First-principles data

Crystal & Symmetry & Functional & n$_∞$ & ε$_{inf}$ & 589 nm refractive index & Birefringence in the long-wavelength limit & Birefringence value (Δn) at λ = 589 nm & ν$_d$ \\
\hline
HgSn$_2$Br$_6$ & #12 & r2SCAN+rVV10 shifted to the HSE06 gap & 2.32 & 5.37 & 2.46 & 0.081 & 0.095 & 11 \\